Pb$_2$Bi$_2$Se$_5$ (P$\bar{3}$m1), +2% biaxial strain in the (0001) plane, other dimensions held by HSE06@PBE -> calculated smallest direct gap 0.874 eV
ordered Ge$_{0.5}$Si$_{0.5}$O$_2$ (I4$_1$md) by HSE06@PBE -> calculated smallest direct gap 4.590 eV
Li$_2$Fe$_3$NbO$_8$ (R$\bar{3}$m) by revPBE (remark: not the ground state) -> calculated band gap 0.00 eV
InGaSSe (P3m1), +2.4% biaxial strain in the (0001) plane by MACE-MPA-0+D3(BJ) (machine-learned potential) -> volume 26.9 Å³/atom
ReS8W3 (P-6m2) by PBE -> density of states within about 0.4 eV of the Fermi level 0.249 states/eV per atom
Na$_3$Ag$_3$O$_2$I$_2$ (P$\bar{4}$m2), +2% biaxial strain in the (001) plane by PBE0 -> calculated band gap 2.42 eV
Ti$_4$AlN$_3$ MAX phase, +3% biaxial strain in the (0001) plane, other dimensions held by PBEsol -> mean distance to the nearest neighbour 2.202 Å, shortest distance from Al to its first shell of neighbours 2.872 Å, longest distance from Al to its first shell of neighbours 3.053 Å
ordered Al$_{0.5}$Ga$_{0.5}$ (Pnma) by r2SCAN+rVV10 (remark: doubtful) -> density of states within about 0.2 eV of the Fermi level 0.307 states/eV per atom
FeCo$_6$Pt (P4/mmm) by PET-OMat-S (machine-learned potential) -> shear modulus (Hill average) 86.76 GPa, Young's modulus (Hill average) 215.8 GPa, elastic constant C11 206.4 GPa, elastic constant C12 108.6 GPa, elastic constant C13 106.1 GPa, elastic constant C33 206.8 GPa
MnPtO$_3$ (R$\bar{3}$) by PBE+U -> lattice constant a 5.347 Å, lattice constant c 14.37 Å
LiAg2Cd (Fm-3m), on the lattice of ScAg2Cd by WC -> calculated band gap 0.00 eV
ordered Mg$_{0.5}$Zn$_{0.5}$Se (Cm), +1.6% biaxial strain in the (100) plane by PET-MAD-S 1.6 (machine-learned potential) -> volume 25.0 Å³/atom